Calculated properties

r2SCAN predicts that KDyO2 [R-3m] has a magnetization M of 1.25 μB/atom. MS-PBEl gives the cesium titanium iodide CsTiI3 [P6_3/mmc] (+2% biaxial strain in the (10-10) plane) a magnetization M of 0.40 μB/atom.